* defect chalcopyrite CdGa2Se4 in I-4, holes: HSE06+SOC S at carrier concentration 1e+18 cm⁻³ and T = 900 K 716 uV/K, S at carrier concentration 1e+19 cm⁻³ and T = 900 K 518 uV/K, S at carrier concentration 1e+20 cm⁻³ and T = 900 K 324 uV/K, S at carrier concentration 1e+21 cm⁻³ and T = 900 K 152 uV/K
* LaCoAl₄ in #51, n-type carriers: r2SCAN+SOC (remark: The undoped crystal's own electrons and holes change the coefficient by 10 μV/K or more up to 10²¹ per cm³ at 300 K, up to 10²¹ at 600 K and up to 10²¹ at 900 K, and the second set's often at heavier doping and lower temperature too. Those values hang on the overlap, and on giving electrons and holes the same relaxation time. HSE06 gives these bands no gap) S at carrier concentration 1e+18 cm⁻³ and T = 900 K -8 uV/K, S at carrier concentration 1e+19 cm⁻³ and T = 900 K -9 uV/K, S at carrier concentration 1e+20 cm⁻³ and T = 900 K -12 uV/K, S at carrier concentration 1e+21 cm⁻³ and T = 900 K -35 uV/K
* AuSiAs in C2, holes: r2SCAN+SOC (remark: The undoped crystal's own electrons and holes change the coefficient by 10 μV/K or more up to 10¹⁸ per cm³ at 600 K and up to 10¹⁹ at 900 K, and the second set's often at heavier doping and lower temperature too. Those values hang on the gap, and on giving electrons and holes the same relaxation time. r2SCAN usually makes a gap too narrow. HSE06 gives these bands a gap of 0.78 eV) S at carrier concentration 1e+18 cm⁻³ and T = 900 K 128 uV/K, S at carrier concentration 1e+19 cm⁻³ and T = 900 K 385 uV/K, S at carrier concentration 1e+20 cm⁻³ and T = 900 K 284 uV/K, S at carrier concentration 1e+21 cm⁻³ and T = 900 K 125 uV/K
* Sr₂ZnTeO₆ in #12, hole carriers: r2SCAN+SOC S at carrier concentration 1e+18 cm⁻³ and T = 900 K 840 uV/K, S at carrier concentration 1e+19 cm⁻³ and T = 900 K 641 uV/K, S at carrier concentration 1e+20 cm⁻³ and T = 900 K 443 uV/K, S at carrier concentration 1e+21 cm⁻³ and T = 900 K 247 uV/K
* SrBiO2Cl in Cmcm, electrons: HSE06+SOC S at carrier concentration 1e+18 cm⁻³ and T = 900 K -728 uV/K, S at carrier concentration 1e+19 cm⁻³ and T = 900 K -529 uV/K, S at carrier concentration 1e+20 cm⁻³ and T = 900 K -331 uV/K, S at carrier concentration 1e+21 cm⁻³ and T = 900 K -136 uV/K
* MgCdO2 in Cm, holes: HSE06+SOC S at carrier concentration 1e+18 cm⁻³ and T = 900 K 785 uV/K, S at carrier concentration 1e+19 cm⁻³ and T = 900 K 586 uV/K, S at carrier concentration 1e+20 cm⁻³ and T = 900 K 388 uV/K, S at carrier concentration 1e+21 cm⁻³ and T = 900 K 193 uV/K
* LiSr3NbO6 in R-3c, electrons: r2SCAN+SOC S at carrier concentration 1e+18 cm⁻³ and T = 900 K -777 uV/K, S at carrier concentration 1e+19 cm⁻³ and T = 900 K -578 uV/K, S at carrier concentration 1e+20 cm⁻³ and T = 900 K -380 uV/K, S at carrier concentration 1e+21 cm⁻³ and T = 900 K -181 uV/K
* MnAlSi in Pnma, electrons: r2SCAN+SOC (remark: The undoped crystal's own electrons and holes change the coefficient by 10 μV/K or more up to 10¹⁸ per cm³ at 600 K and up to 10¹⁹ at 900 K, and the second set's often at heavier doping and lower temperature too. Those values hang on the gap, and on giving electrons and holes the same relaxation time) S at carrier concentration 1e+18 cm⁻³ and T = 900 K -145 uV/K, S at carrier concentration 1e+19 cm⁻³ and T = 900 K -435 uV/K, S at carrier concentration 1e+20 cm⁻³ and T = 900 K -426 uV/K, S at carrier concentration 1e+21 cm⁻³ and T = 900 K -234 uV/K
* Al₂WO₆ in #162, hole carriers: HSE06+SOC S at carrier concentration 1e+18 cm⁻³ and T = 900 K 727 uV/K, S at carrier concentration 1e+19 cm⁻³ and T = 900 K 529 uV/K, S at carrier concentration 1e+20 cm⁻³ and T = 900 K 337 uV/K, S at carrier concentration 1e+21 cm⁻³ and T = 900 K 177 uV/K
* Cu2In2SiS6 in Cc, electrons: r2SCAN+SOC (remark: The undoped crystal's own electrons and holes change the coefficient by 10 μV/K or more up to 10¹⁸ per cm³ at 900 K, and the second set's often at heavier doping and lower temperature too. Those values hang on the gap, and on giving electrons and holes the same relaxation time. r2SCAN usually makes a gap too narrow. HSE06 gives these bands a gap of 1.69 eV) S at carrier concentration 1e+18 cm⁻³ and T = 900 K -394 uV/K, S at carrier concentration 1e+19 cm⁻³ and T = 900 K -262 uV/K, S at carrier concentration 1e+20 cm⁻³ and T = 900 K -106 uV/K
* Cu₂ZnSnSeS₃ in #1, hole carriers: HSE06+SOC S at carrier concentration 1e+18 cm⁻³ and T = 900 K 719 uV/K, S at carrier concentration 1e+19 cm⁻³ and T = 900 K 527 uV/K, S at carrier concentration 1e+20 cm⁻³ and T = 900 K 332 uV/K, S at carrier concentration 1e+21 cm⁻³ and T = 900 K 155 uV/K
* Mg₃Sn₂O₇ in #36, n-type carriers: HSE06+SOC S at carrier concentration 1e+18 cm⁻³ and T = 900 K -492 uV/K, S at carrier concentration 1e+19 cm⁻³ and T = 900 K -297 uV/K, S at carrier concentration 1e+20 cm⁻³ and T = 900 K -124 uV/K
* LiH₂PO₄ (lithium dihydrogen phosphate) in #33, hole carriers: r2SCAN+SOC (remark: The holes are so heavy that they may hop rather than move in bands, which the calculation assumes) S at carrier concentration 1e+18 cm⁻³ and T = 900 K 835 uV/K, S at carrier concentration 1e+19 cm⁻³ and T = 900 K 637 uV/K, S at carrier concentration 1e+20 cm⁻³ and T = 900 K 438 uV/K, S at carrier concentration 1e+21 cm⁻³ and T = 900 K 236 uV/K
* LiZnN (lithium zinc nitride) in #216, n-type carriers: HSE06+SOC S at carrier concentration 1e+18 cm⁻³ and T = 900 K -428 uV/K, S at carrier concentration 1e+19 cm⁻³ and T = 900 K -237 uV/K, S at carrier concentration 1e+20 cm⁻³ and T = 900 K -88 uV/K
* K3(SeO4)F in I4/mcm, electrons: HSE06+SOC S at carrier concentration 1e+18 cm⁻³ and T = 900 K -572 uV/K, S at carrier concentration 1e+19 cm⁻³ and T = 900 K -374 uV/K, S at carrier concentration 1e+20 cm⁻³ and T = 900 K -188 uV/K, S at carrier concentration 1e+21 cm⁻³ and T = 900 K -53 uV/K
* ZnIn₂Se₃S in #1, hole carriers: HSE06+SOC S at carrier concentration 1e+18 cm⁻³ and T = 900 K 687 uV/K, S at carrier concentration 1e+19 cm⁻³ and T = 900 K 489 uV/K, S at carrier concentration 1e+20 cm⁻³ and T = 900 K 300 uV/K, S at carrier concentration 1e+21 cm⁻³ and T = 900 K 140 uV/K